According to CCSD(T)//ωB97X-D3(BJ), the splitting of a free CrH2 molecule into neutral CrH and H fragments (remark: not checked against measurements) has a bond dissociation energy at 0 K of 2.14 eV.
According to r²SCAN-D4//ωB97X-D3(BJ), bond scission in a free GeH2(PH3) molecule to form GeH2 and PH3 (remark: not checked against measurements) has a bond dissociation energy at 0 K of 1.04 eV.
At the r²SCAN-D4//ωB97X-D3(BJ) level, bond scission in a free Sn(OH)3 molecule to form Sn(OH)2 and OH (remark: not checked against measurements) shows a bond dissociation energy at 0 K of 1.88 eV.
At the PBE0-D3(BJ)//ωB97X-D3(BJ) level, the gas-phase dissociation ZrCpCl → ZrCp + Cl (remark: not checked against measurements; a ground state's spin is unsure) shows a bond dissociation energy at 0 K of 5.47 eV.
At the PBE0-D3(BJ)//ωB97X-D3(BJ) level, the gas-phase dissociation MeCpH → C6H7 (SMILES [CH2]C1=CC=CC1) + H (parent molecule: 1-methylcyclopentadiene) (remark: not checked against measurements) shows a bond dissociation energy at 0 K of 3.28 eV.
At the ωB97M-V//ωB97X-D3(BJ) level, the gas-phase dissociation SiPhF2 → SiF2 + Ph (remark: not checked against measurements) shows a bond dissociation energy at 0 K of 2.02 eV.
At the CCSD(T)//ωB97X-D3(BJ) level, the splitting of a free CCl3O molecule into neutral COCl2 and Cl fragments (parent molecule: trichloromethoxy radical) (remark: not checked against measurements) shows a bond dissociation energy at 0 K of -0.75 eV.
At the CCSD(T)//ωB97X-D3(BJ) level, the gas-phase dissociation AlH(OtBu) → Al(OtBu) + H (remark: not checked against measurements) shows a bond dissociation energy at 0 K of 1.41 eV.
According to r²SCAN-D4//ωB97X-D3(BJ), the splitting of a free C2F5COF molecule into neutral CF3CF2CO and F fragments (parent molecule: pentafluoropropionyl fluoride) (remark: not checked against measurements) has a bond dissociation energy at 0 K of 5.02 eV.
At the CCSD(T)//ωB97X-D3(BJ) level, the splitting of a free BrO2 molecule into neutral BrO and O fragments (remark: not checked against measurements) shows a bond dissociation energy at 0 K of 2.09 eV.
At the ωB97M-V//ωB97X-D3(BJ) level, the splitting of a free IrFCl3 molecule into neutral IrCl3 and F fragments (remark: not checked against measurements) shows a bond dissociation energy at 0 K of 3.05 eV.
According to CCSD(T)//ωB97X-D3(BJ), the fragmentation of PBr into phosphorus and bromine atoms in the vapor phase (remark: not checked against measurements) has a bond dissociation energy at 0 K of 2.60 eV.
According to CCSD(T)//ωB97X-D3(BJ), the gas-phase dissociation HNMe2 → NMe2 + H (parent molecule: dimethylamine) (remark: not checked against measurements) has a bond dissociation energy at 0 K of 3.96 eV.
According to r²SCAN-D4//ωB97X-D3(BJ), the gas-phase dissociation TaCl3(OtBu) → TaCl3 + OtBu (remark: not checked against measurements; a ground state's spin is unsure) has a bond dissociation energy at 0 K of 4.64 eV.
At the B2GP-PLYP-D3(BJ)//ωB97X-D3(BJ) level, the gas-phase dissociation InCl2(OMe) → InCl2 + OCH3 (remark: not checked against measurements) shows a bond dissociation energy at 0 K of 2.88 eV.
According to ωB97M-V//ωB97X-D3(BJ), bond scission in a free Zr(SH)4 molecule to form Zr(SH)3 and SH (remark: not checked against measurements) has a bond dissociation energy at 0 K of 3.77 eV.
At the r²SCAN-D4//ωB97X-D3(BJ) level, bond scission in a free P(SH)3 molecule to form P(SH)2 and SH (remark: not checked against measurements) shows a bond dissociation energy at 0 K of 2.47 eV.
At the B2GP-PLYP-D3(BJ)//ωB97X-D3(BJ) level, the gas-phase dissociation SiF3(Me-amd) → SiF3 + Me-amd (Me-amd: N,N'-dimethylacetamidinato) (remark: not checked against measurements) shows a bond dissociation energy at 0 K of 4.78 eV.
At the ωB97M-V//ωB97X-D3(BJ) level, the splitting of a free WOS molecule into neutral WO and S fragments (remark: not checked against measurements; a ground state's spin is unsure; spin-contaminated) shows a bond dissociation energy at 0 K of 4.62 eV.
At the B2GP-PLYP-D3(BJ)//ωB97X-D3(BJ) level, the gas-phase dissociation InMe2Et → InMeEt + CH3 (remark: not checked against measurements) shows a bond dissociation energy at 0 K of 2.60 eV.
At the B2GP-PLYP-D3(BJ)//ωB97X-D3(BJ) level, bond scission in a free Fe(CO)2(NO) molecule to form Fe(CO)(NO) and CO (remark: not checked against measurements) shows a bond dissociation energy at 0 K of 1.41 eV.
According to ωB97M-V//ωB97X-D3(BJ), the gas-phase dissociation AlBr3(CO) → AlBr2(CO) + Br (remark: not checked against measurements) has a bond dissociation energy at 0 K of 4.27 eV.
At the r²SCAN-D4//ωB97X-D3(BJ) level, the gas-phase dissociation SiCl2(NHtBu) → SiCl2 + NHtBu (remark: not checked against measurements) shows a bond dissociation energy at 0 K of 2.64 eV.
At the B2GP-PLYP-D3(BJ)//ωB97X-D3(BJ) level, bond scission in a free AlCl(NiPr2) molecule to form AlCl and NiPr2 (remark: not checked against measurements) shows a bond dissociation energy at 0 K of 1.91 eV.